DFT results

HSE06 run on Si, pair made of vanadium in an interstitial position and substitutional Au, charge +2, spin 1, about C2v symmetry, nucleus: V with 9 Si at 2.45 to 2.77 Å and 1 Au at 2.75 Å, part of the defect and with the most spin (remark: transition-metal guests' couplings missed their lab check; the orbital term is left out, and may be large) finished: principal ⁵¹V hyperfine coupling constant of smallest magnitude = -66.0 MHz, ⁵¹V principal hyperfine parameter Aii of intermediate magnitude = -88.2 MHz, A(⁵¹V) principal value (largest in magnitude) = -104 MHz, core spin-polarization contribution to A_iso(⁵¹V) = -265 MHz